{"compound": "monoclinic Hg2Zn2STe3", "space_group": "Cm", "method": "HSE12", "mean electron mass [m_e]": 0.08}
{"compound": "tetragonal Pb4SnTe5", "space_group": "I4/mmm", "method": "LDA", "mean electron mass [m_e]": 0.12}